Simulation summary

Compound & Space group & Functional & Calculated band gap [eV] \\
\hline
tetragonal HfSi$_{3}$C$_{4}$ & #115 & GW (G0W0@PBE) & 1.11 \\
tetragonal HfNb$_{2}$Mo$_{3}$ & #123 & HSE06 & 0.00 \\